{"compound": "monoclinic Ga2O3", "system": "C_O-H_i pair, charge-state-specific ground-state geometry", "method": "r2SCAN", "remark": "not checked against measurements", "relaxation volume (charge +1, Fermi level at the valence band top) [Å³]": 8.4, "relaxation volume (charge +1, Fermi level at the conduction band bottom) [Å³]": 15.6, "slope of the formation energy with tensile biaxial strain in the (001) plane (charge +1, Fermi level at the valence band top) [meV/%]": -273, "slope of the formation energy with tensile strain under uniaxial stress along [100] (charge +1, Fermi level at the valence band top) [meV/%]": -112}
{"compound": "Si", "system": "Bi_Si-V_Si pair, most stable configuration on the diffusion path", "method": "HSE06", "remark": "the same calculation in r2SCAN missed its lab check", "relaxation volume (charge -1, Fermi level at the valence band top) [Å³]": -2.0, "relaxation volume (charge -1, Fermi level at the conduction band bottom) [Å³]": 0.9}
{"compound": "Ag", "system": "point defect Mo_Ag", "method": "PBEsol", "remark": "this method missed its lab check", "relaxation volume [Å³]": 0.2, "slope of the formation energy with tensile biaxial strain in the (111) plane [meV/%]": -2, "slope of the formation energy with tensile strain under uniaxial stress along [100] [meV/%]": 0}
{"compound": "AlN", "system": "point defect Pt_i, most stable configuration on the diffusion path", "method": "r2SCAN", "remark": "not checked against measurements", "relaxation volume (charge 0) [Å³]": 19.7}
{"compound": "α-Al2O3", "system": "point defect Li_i, most stable configuration on the diffusion path", "method": "r2SCAN", "remark": "a rival form or path lies close; not checked against measurements", "relaxation volume (charge +1, Fermi level at the valence band top) [Å³]": 4.2, "relaxation volume (charge +1, Fermi level at the conduction band bottom) [Å³]": 12.1}
{"compound": "zinc blende SiGe", "system": "point defect Cu_i, ordered alloy, ground-state structure in each charge state", "method": "r2SCAN", "remark": "not checked against measurements", "relaxation volume (charge +1, Fermi level at the valence band top) [Å³]": 7.4, "relaxation volume (charge +1, Fermi level at the conduction band bottom) [Å³]": 4.6, "slope of the formation energy with tensile biaxial strain in the (001) plane (charge +1, Fermi level at the valence band top) [meV/%]": -51, "slope of the formation energy with tensile strain under uniaxial stress along [110] (charge +1, Fermi level at the valence band top) [meV/%]": -24}
{"compound": "TiSi2", "space_group": "Cmcm", "system": "B on Si's site, the 4c Si site whose nearest neighbor is Si at 2.38 Å", "method": "r2SCAN", "relaxation volume (216-site supercell) [Å³]": -7.1, "distance from the defect atom to the nearest Si atom [Å]": 2.07, "displacement of the B defect atom from the center of its site [Å]": 0.31, "Bader charge of the B defect atom [e]": -1.60}
{"compound": "ZnO", "system": "N_O-H_i pair, charge-state-specific ground-state geometry", "method": "HSE06", "remark": "not checked against measurements", "relaxation volume (charge +1, Fermi level at the valence band top) [Å³]": 9.2, "relaxation volume (charge +1, Fermi level at the conduction band bottom) [Å³]": 11.8, "slope of the formation energy with tensile biaxial strain in the (001) plane (charge +1, Fermi level at the valence band top) [meV/%]": -104, "slope of the formation energy with tensile strain under uniaxial stress along [100] (charge +1, Fermi level at the valence band top, minimum over orientations) [meV/%]": -43, "slope of the formation energy with tensile strain under uniaxial stress along [100] (charge +1, Fermi level at the valence band top, maximum over orientations) [meV/%]": -23}
{"compound": "baddeleyite (ZrO2)", "system": "point defect Na_i, most stable configuration on the diffusion path", "method": "r2SCAN", "remark": "a rival form or path lies close; not checked against measurements", "relaxation volume (charge +1, Fermi level at the valence band top) [Å³]": 8.4, "relaxation volume (charge +1, Fermi level at the conduction band bottom) [Å³]": 8.5}
{"compound": "InGaZnO4", "space_group": "P2/m", "system": "interstitial S, with its cations ordered, in the lowest form on its migration path", "method": "PBEsol", "remark": "a rival form or path lies close; not checked against measurements", "relaxation volume (charge 0) [Å³]": 20.5}
{"compound": "ε-CoSi", "system": "point defect Ge_Si", "method": "r2SCAN", "remark": "a doubtful electronic state; not checked against measurements", "relaxation volume [Å³]": 2.8, "slope of the formation energy with tensile biaxial strain in the (001) plane [meV/%]": -53, "slope of the formation energy with tensile strain under uniaxial stress along [100] [meV/%]": -19}
{"compound": "rock-salt TaC", "space_group": "Fm-3m", "system": "Al on Ta's site", "method": "RPBE", "remark": "not checked against measurements", "relaxation volume [Å³]": -2.6, "slope of the formation energy with tensile biaxial strain in the (001) plane [meV/%]": 83, "slope of the formation energy with tensile strain under uniaxial stress along [100] [meV/%]": 35}